compound	symmetry	theory	bulk modulus K [GPa]
Sc5Ni2Pt	I4/mcm	r²SCAN	94
Ta2Mo9	C2/m, no. 12	r²SCAN	262
WFe2B	Cmcm, no. 63	r²SCAN	259
Rh6In2N	Fm-3m	r²SCAN	222
LaIr4Ga6	P-6m2, no. 187	r²SCAN	162
La2CuGa10	I4/mmm, no. 139	r²SCAN	78
TiMo5	Cmmm	r²SCAN	243
Cu2CoMn3(PO4)6	P1, no. 1	r2SCAN+U	137
Sr4MnTiO8	Cmmm, no. 65	r2SCAN+U	139
Pd3Te4	Fd-3m, no. 227	r2SCAN+rVV10	86
MgTiZn	P4/nmm, no. 129	r²SCAN	63
Sc5TaRh6	Cmmm, no. 65	r²SCAN	154